CsCl-type HfOs (110), film thickness 4.6 Å by DFT-PBE (remark: doubtful) → density of states within about 0.2 eV of the Fermi level 0.622 states/eV per atom
HfSnS2Se2 in Cm, ultrathin sheet, layer count 1 by DFT-PBEsol → density of states within about 0.2 eV of the Fermi level 0.179 states/eV per atom
fluorite-type cobalt disilicide (111) in Fm-3m, film thickness 18.6 Å by DFT-PBEsol → density of states within about 0.2 eV of the Fermi level 0.483 states/eV per atom
BaCu (10-10) in P63/mmc, film thickness 7.7 Å by DFT-r2SCAN → density of states within about 0.2 eV of the Fermi level 0.720 states/eV per atom